formula; symmetry; theory; Tc (aniso. Eliashberg) [K]
ThCoSn; P-62m; anisotropic Eliashberg theory in PBEsol; 0.0